Crystal, Space group, Case, Functional, Unit-cell edge length a [Å], Cell parameter along the b axis [Å], Length of lattice vector c [Å], Crystal density [g/cm^3], Mean NN distance [Å], Shortest Li–neighbor distance in the first coordination shell [Å]
LiS2Sb, Pmmm, external pressure of 4 GPa, DFT-PBEsol, 3.350, 3.508, 6.904, 3.946, 2.380, 2.327